Simulation summary

According to DFT-r2SCAN, V_Al^{×} (next to 10 Al and 2 Ti) in Al7Ti in Fm-3m (Ti-rich case, periodic cell with 32 atoms) has an E_form of 0.77 eV.
At the DFT-HSE06 level, Rh_i^{×} in BaRh2Zn2 in I4/mmm (25-atom supercell, elemental reference states) (remark: doubtful: it includes the strain energy of another functional's geometry) shows an E_form of 1.32 eV.